Calculated properties

InGa3Al2P6 [P-4m2], neutral Al-on-P antisite (site 1 of 3), 24-atom cell, from the pure elements; DFT (r2SCAN) (remark: doubtful: it includes the strain energy of another functional's geometry); formation energy: 3.88 eV
face-centered cubic platinum, neutral vacancy, supercell size: 27 atoms, reference: pure elements; PET-MAD-S 1.6 (machine-learned potential); formation energy: 0.60 eV [observed: Pt (Fm-3m): vacancy formation energy 1.4 eV (quenched-in resistivity)]
hexagonal close-packed titanium, neutral interstitial H, supercell size: 36 atoms, reference: pure elements; MACE-MPA-0 (machine-learned potential); formation energy: -0.62 eV
W2S3Se [P3m1], neutral S vacancy (site 3 of 3), 24-atom cell, from the pure elements; DFT-LDA (remark: doubtful: it includes the strain energy of another functional's geometry); formation energy: 3.96 eV
M'-type yttrium orthotantalate, neutral antisite Ta on the Y sublattice, supercell size: 24 atoms, reference: pure elements; DFT (PBEsol) (remark: doubtful: it includes the strain energy of another functional's geometry); formation energy: 5.84 eV
orthorhombic ordered Cd₀.₈Hg₀.₂Se₀.₄Te₀.₆ [Imm2, #44], neutral antisite Hg on the Cd sublattice (site 2 of 4), supercell size: 30 atoms, reference: pure elements; PET-OMat-S (machine-learned potential); formation energy: 0.74 eV
trigonal Zn₆SSe₅ [P3m1, #156], neutral Se vacancy defect (site 5 of 5), supercell size: 36 atoms, reference: pure elements; DFT (PBEsol); formation energy: 3.50 eV
tetragonal MoAs₂ (molybdenum diarsenide) [I4/mmm, #139], neutral As vacancy defect, supercell of 27 atoms, under arsenic-rich conditions; PET-OMat-S (machine-learned potential) (remark: doubtful: it includes the strain energy of another functional's geometry); formation energy: -1.98 eV
tetragonal ordered HfSn₀.₅Si₀.₅O₄ [I4̄m2, #119], neutral Hf vacancy defect (8-fold site), supercell size: 24 atoms, reference: pure elements; DFT (PBEsol) (remark: doubtful: it includes the strain energy of another functional's geometry); formation energy: 17.57 eV
monoclinic Sn₃Pb₃S₃Te₂Se [Cm, #8], neutral antisite S on the Pb sublattice (site 2 of 2), supercell size: 36 atoms, reference: pure elements; r²SCAN+rVV10 (remark: doubtful: it includes the strain energy of another functional's geometry); formation energy: 1.76 eV
NbS2, neutral Nb vacancy in a sheet, 36-atom cell, S-rich; SevenNet-0 (machine-learned potential); formation energy: 1.37 eV
rhombohedral Al₃LuO₆ [R3, #146], neutral Al vacancy defect (site 2 of 3), supercell size: 40 atoms, reference: pure elements; DFT (r2SCAN); formation energy: 12.34 eV